{"compound": "ZnCd₃SSe₃", "space_group": "Amm2", "system": "copper incorporated on the zinc sublattice (Cu(Zn)), site fraction 1/4", "method": "r²SCAN", "substitution energy E_sub [eV]": 1.87}
{"compound": "WV₈", "space_group": "I4/mmm", "system": "niobium incorporated on the vanadium sublattice (Nb(V)) (14-fold site), site fraction 1/24", "method": "BEEF-vdW", "electronic density of states near the Fermi level (within about 0.4 eV) [states/eV per atom]": 1.486}
{"compound": "Tm", "system": "(001) film, about 8 Å thick", "method": "LDA (VWN)", "remark": "doubtful", "magnetic moment [Bohr magnetons per atom]": 1.01}
{"compound": "TiSc₄As₅", "space_group": "I4/m", "system": "neutral vacancy on the arsenic sublattice (V(As)) (next to 4 Sc and 2 Ti), 40-atom simulation cell", "method": "N12", "electronic density of states near the Fermi level (within about 0.4 eV) [states/eV per atom]": 0.414}
{"compound": "Hf₆C₃N₂O(100) slab", "space_group": "C2/m", "system": "film thickness 20.5 Å", "method": "GGA-PBEsol", "work function [eV]": 2.63}
{"compound": "SnZr₂", "space_group": "P6₃/mmc", "method": "PET-OMat-S (machine-learned potential)", "lowest zone-center optical phonon frequency (negative if imaginary) [cm⁻¹]": 37.26}
{"compound": "M-fergusonite lutetium niobate", "system": "arsenic incorporated on the oxygen sublattice (As(O)) (4-fold site), site fraction 1/16", "method": "r2SCAN+D3(BJ)-ATM", "calculated highest occupied to lowest unoccupied eigenvalue gap [eV]": 0.917}
{"compound": "LaScSn6", "space_group": "P4/mmm", "system": "neutral La vacancy, 32-atom cell", "method": "r²SCAN", "electronic density of states near the Fermi level (within about 0.4 eV) [states/eV per atom]": 0.487}
{"compound": "Bi₃In₄Au₄Sb", "space_group": "Cm", "system": "neutral interstitial indium (Inᵢ), 36-atom simulation cell", "method": "r²SCAN", "electronic density of states near the Fermi level (within about 0.4 eV) [states/eV per atom]": 0.395}
{"compound": "ZnRh₆Ir", "space_group": "P4/mmm", "method": "DFT-LDA", "electronic density of states near the Fermi level (within about 0.4 eV) [states/eV per atom]": 1.091}
{"compound": "ordered WS₁.₅Te₀.₅", "space_group": "P2/m", "method": "MACE-MPA-0+D3(BJ) (machine-learned potential)", "V/N [A^3/atom]": 19.2}
{"compound": "Pd₂Se₃", "system": "2D sheet", "method": "r²SCAN", "CBM depth below vacuum [eV]": 4.39}
{"compound": "CrTiC", "space_group": "P6̄2m", "system": "boron incorporated on the carbon sublattice (B(C)) (9-fold site), site fraction 1/9", "method": "r²SCAN", "unit cell dimension a [Å]": 5.915, "c-axis lattice parameter [Å]": 3.049, "avg. dopant–NN distance (9 neighbors) [Å]": 2.344, "ΔV_atom/V_atom [%]": 1.004}
{"compound": "Al₇Ag₅Y", "space_group": "C2", "system": "germanium incorporated on the aluminum sublattice (Ge(Al)) (next to 6 Ag, 7 Al and 1 Y), site fraction 1/14", "method": "r2SCAN+SOC", "remark": "doubtful: it includes the strain energy of another functional's geometry", "substitution energy E_sub [eV]": 0.41}
{"compound": "ScBaAs", "space_group": "P4/nmm", "method": "GGA-PBEsol", "remark": "without LO-TO splitting", "highest optical phonon frequency at Γ [cm⁻¹]": 278}
{"compound": "Ta₃S₅", "space_group": "P1", "system": "chlorine incorporated on the sulfur sublattice (Cl(S)) (site 7 of 10), site fraction 1/20", "method": "r²SCAN", "substitution energy E_sub [eV]": 0.40}
{"compound": "AlNi₂Nb(110) slab", "space_group": "P4/mmm", "system": "film thickness 17.6 Å", "method": "HISS", "remark": "doubtful: it includes the strain energy of another functional's geometry", "E_surf [J/m^2]": 2.22}
{"compound": "AlSc₂N₃", "space_group": "Pmmn", "system": "gallium incorporated on the scandium sublattice (Ga(Sc)) (site 2 of 2), site fraction 1/16", "method": "PET-MAD-S 1.6 (machine-learned potential)", "substitution energy E_sub [eV]": 4.08}
{"compound": "Mo₂Nb₂Zr", "system": "(001)-oriented slab, slab thickness of about 9 Å, indexed in the ordered cell, Mo atoms nearest the surface replaced with W", "method": "HSE", "calculated band gap Eg [eV]": 0.00}
{"compound": "MgMn2Rh3", "space_group": "P4/mmm", "system": "neutral Rh vacancy (14-fold site), 24-atom cell, from the pure elements", "method": "SOGGA", "remark": "doubtful: it includes the strain energy of another functional's geometry", "formation energy E_f [eV]": 2.66}
{"compound": "Al₂Co₃Nb", "space_group": "P4/mmm", "method": "DFT-LDA", "electronic density of states near the Fermi level (within about 0.2 eV) [states/eV per atom]": 0.529}
{"compound": "chalcopyrite AgGaS2", "space_group": "I-42d", "system": "Pt substituting for Ag, 1 in 8", "method": "r²SCAN", "unit cell dimension a [Å]": 5.751, "c-axis lattice parameter [Å]": 10.28, "avg. dopant–NN distance (4 neighbors) [Å]": 2.412, "ΔV_atom/V_atom [%]": -1.171}
{"compound": "WNb₂HfN₂", "space_group": "P4mm", "system": "carbon incorporated on the nitrogen sublattice (C(N)) (next to 4 Hf, 1 Nb and 1 W), site fraction 1/8", "method": "r²SCAN", "electronic density of states near the Fermi level (within about 0.4 eV) [states/eV per atom]": 0.629}
{"compound": "ZnMg₂N₂(100) slab", "space_group": "I4/mmm", "system": "film thickness 4.7 Å", "method": "r²SCAN", "mean nearest-neighbour distance [Å]": 1.894, "slab thickness d between the centres of the outermost atoms [Å]": 3.861, "minimum distance between any two atoms [Å]": 1.806}
{"compound": "Si5Ge3Sn2", "space_group": "Cm", "system": "neutral Si-on-Sn antisite (next to 2 Ge and 2 Si), 30-atom cell", "method": "r²SCAN", "mean outward NN displacement Δr around the defect [Å]": -0.177, "largest host-atom relaxation distance [Å]": 0.184}
{"compound": "In₃NiRh₂Mg₃(101̄0) slab", "space_group": "P6̄2m", "system": "film thickness 13.1 Å", "method": "GGA-PBEsol", "remark": "doubtful", "electronic density of states near the Fermi level (within about 0.2 eV) [states/eV per atom]": 0.485}
{"compound": "Au₂Tm(001) slab", "space_group": "I4/mmm", "system": "film thickness 4.5 Å", "method": "GGA-PBEsol", "E_surf [J/m^2]": 1.11}
{"compound": "In₉La₂Ca", "space_group": "P4/mmm", "system": "neutral vacancy on the indium sublattice (V(In)) (site 3 of 4), 24-atom simulation cell", "method": "GGA-PBEsol", "electronic density of states near the Fermi level (within about 0.4 eV) [states/eV per atom]": 0.521}
{"compound": "NiTaTi₂(110) slab", "space_group": "P4/mmm", "system": "film thickness 8.4 Å", "method": "r2SCAN+rVV10", "electronic density of states near the Fermi level (within about 0.2 eV) [states/eV per atom]": 1.145}
{"compound": "CrRbSe₂(112̄0) slab", "space_group": "P3̄m1", "system": "film thickness 3.8 Å", "method": "r²SCAN", "magnetic moment [Bohr magnetons per atom]": 0.75}
{"compound": "Zn₃Cu₂Au₄", "space_group": "C2/m", "method": "GGA-PBEsol", "E_form [eV atom⁻¹]": -0.16}
{"compound": "Cu₃NiMg₂", "space_group": "R3̄m", "system": "aluminum incorporated on the magnesium sublattice (Al(Mg)), site fraction 1/8", "method": "r²SCAN", "electronic density of states near the Fermi level (within about 0.4 eV) [states/eV per atom]": 0.375}